Calculated properties

At the r2SCAN + Landauer transport level, the asymmetric 61.9° grain boundary (1 -5 5)/(-7 -1 1) (Σ17) in fcc Ir (remark: this method missed its lab check) shows a specific resistance of 0.484 fΩ m², a mean electron reflection probability (incident from the (1 -5 5) grain) of 49.2 %, a mean electron reflection probability (incident from the (-7 -1 1) grain) of 49.9 % and a Landauer conductance per area of 1.024 ×10¹⁵ S/m².
At the PBEsol + SOC + Landauer transport level, the Σ43 (335)[1-10] symmetric tilt grain boundary in fcc Au (remark: the same calculation in r2SCAN missed its lab check; a lower structure may exist) shows a specific resistance of 0.243 fΩ m², a mean electron reflection probability of 17.2 % and a Landauer conductance per area of 0.7091 ×10¹⁵ S/m².
According to r2SCAN + Landauer transport, the Σ19 (116)[1-10] symmetric tilt grain boundary in CsCl-type NiAl (remark: this method missed its lab check on pure metals' clean boundaries) has a specific resistance of 0.542 fΩ m², a mean electron reflection probability of 34.9 % and a Landauer conductance per area of 0.6439 ×10¹⁵ S/m².
According to LAK + Landauer transport, the C49 ZrSi2(001) / 4 atomic planes of hcp Ru(0001) / C49 ZrSi2(001) junction (listed from the bottom up, matched at 4:17:4 surface cells, strained by up to 2.5%, each crystal's close-packed rows turned from the last one's by 10° then 10°) (remark: the same calculation in r2SCAN missed its lab check on sharp joins of pure metals; an idealized interface; may not be converged) has a specific resistance of 5.48 fΩ m², a mean electron reflection probability of 66.8 % and a Landauer conductance per area of 0.1219 ×10¹⁵ S/m².
At the r2SCAN + Landauer transport level, the bcc Mo(110) / about 10 Å of melt-quenched Ta2ON / bcc Mo(110) junction (the lowest in energy of 3 small samples, listed from the bottom up, close-packed rows parallel) (remark: this method missed its lab check on sharp joins of pure metals; a learned potential made the glass; the film is partly ordered) shows a specific resistance of 7.53 fΩ m², a mean electron reflection probability of 89.7 % and a Landauer conductance per area of 0.1192 ×10¹⁵ S/m².
At the LAK + Landauer transport level, the Σ99 (7 7 10)[1-10] symmetric tilt grain boundary in bcc Ta (remark: the same calculation in r2SCAN missed its lab check; may depend on the cell's size) shows a specific resistance of 0.705 fΩ m², a mean electron reflection probability of 53.5 % and a Landauer conductance per area of 0.7594 ×10¹⁵ S/m².
According to PBEsol + Landauer transport, the asymmetric 33.6° grain boundary (-2 -13 5)/(-3 -3 2) (Σ33) in CsCl-type OsAl (remark: the same calculation in r2SCAN missed its lab check on pure metals' clean boundaries; a form of nearly equal energy has another resistance) has a specific resistance of 1.15 fΩ m², a mean electron reflection probability (incident from the (-2 -13 5) grain) of 60.1 %, a mean electron reflection probability (incident from the (-3 -3 2) grain) of 62.1 % and a Landauer conductance per area of 0.5300 ×10¹⁵ S/m².
At the LAK + Landauer transport level, the fcc rhodium (111) junction with a 7-atomic-plane hcp ruthenium (0001) liner (listed from the bottom up, strained by up to 0.4%, close-packed rows parallel, the two leads twinned) (remark: the same calculation in r2SCAN missed its lab check on sharp joins of pure metals; an idealized interface) shows a specific resistance of 0.527 fΩ m², a mean electron reflection probability of 54.0 % and a Landauer conductance per area of 1.026 ×10¹⁵ S/m².
At the r2SCAN + Landauer transport level, the fcc-Cu(111)/melt-quenched-TiN/fcc-Cu(111) stack with a barrier of about 15 Å (lowest-energy of 3 small cells, bottom to top, close-packed rows parallel, twin-related leads) (remark: this method missed its lab check on sharp joins of pure metals; a learned potential made the glass; the film is partly ordered) shows a specific resistance of 4.85 fΩ m², a mean electron reflection probability of 84.4 % and a Landauer conductance per area of 0.1741 ×10¹⁵ S/m².
According to LAK + Landauer transport, the hcp Ru(0001) / Si-terminated fluorite NiSi2(111) junction (from bottom to top, interface supercell of 13:7 surface cells, strain no more than 1.7%, close-packed rows 5° off those of the crystal before) (remark: the same calculation in r2SCAN missed its lab check on sharp joins of pure metals; an idealized interface) has a specific resistance of 3.02 fΩ m², a mean electron reflection probability (incident from the lower Ru) of 85.6 %, a mean electron reflection probability (incident from the upper NiSi2) of 59.4 % and a Landauer conductance per area of 0.2402 ×10¹⁵ S/m².
According to LAK + Landauer transport, Al substituting for Sc at the asymmetric 35.4° grain boundary (1 -4 1)/(-11 -4 5) (Σ27) in L12 Al3Sc (lowest-energy of the configurations sampled, 0.94 antisite atoms nm⁻²) (remark: the same calculation in r2SCAN missed its lab check on pure metals' clean boundaries) has a specific resistance of 1.65 fΩ m², a mean electron reflection probability (incident from the (1 -4 1) grain) of 49.1 %, a mean electron reflection probability (incident from the (-11 -4 5) grain) of 47.9 % and a Landauer conductance per area of 0.2933 ×10¹⁵ S/m².
At the LAK + Landauer transport level, the asymmetric 48.2° grain boundary (5 -7 1)/(-1 -1 1) (Σ15) in L12 Al3Lu (remark: the same calculation in r2SCAN missed its lab check on pure metals' clean boundaries; a form of nearly equal energy has another resistance) shows a specific resistance of 1.99 fΩ m², a mean electron reflection probability (incident from the (5 -7 1) grain) of 53.2 %, a mean electron reflection probability (incident from the (-1 -1 1) grain) of 51.3 % and a Landauer conductance per area of 0.2629 ×10¹⁵ S/m².
According to PBEsol + Landauer transport, the Rh-Rh contact between fcc (111) faces with interfacial C at 3.6 at/nm² (lower layer first, close-packed directions parallel, aligned electrodes) (remark: the same calculation in r2SCAN missed its lab check on sharp joins of pure metals; an idealized interface) has a specific resistance of 0.123 fΩ m², a mean electron reflection probability of 21.0 % and a Landauer conductance per area of 1.712 ×10¹⁵ S/m².
According to r2SCAN + Landauer transport, the asymmetric 38.8° grain boundary (-8 -11 10)/(16 -5 -2) (Σ95) in fcc Cu (remark: this method missed its lab check) has a specific resistance of 0.205 fΩ m², a mean electron reflection probability (incident from the (-8 -11 10) grain) of 17.7 %, a mean electron reflection probability (incident from the (16 -5 -2) grain) of 19.9 % and a Landauer conductance per area of 0.9168 ×10¹⁵ S/m².
At the PBEsol + Landauer transport level, the (31-41) twin boundary in hexagonal close-packed rhenium (remark: the same calculation in r2SCAN missed its lab check) shows a specific resistance of 1.70 fΩ m², a mean electron reflection probability of 66.3 % and a Landauer conductance per area of 0.3897 ×10¹⁵ S/m².
At the PBEsol + Landauer transport level, the fcc-Rh(111)/melt-quenched-W2C/fcc-Rh(111) stack with a barrier of about 10 Å (lowest total energy of 3 small trial structures, bottom layer first, close-packed directions parallel, both leads aligned with one another) (remark: the same calculation in r2SCAN missed its lab check on sharp joins of pure metals; a learned potential made the glass) shows a specific resistance of 2.37 fΩ m², a mean electron reflection probability of 83.9 % and a Landauer conductance per area of 0.3535 ×10¹⁵ S/m².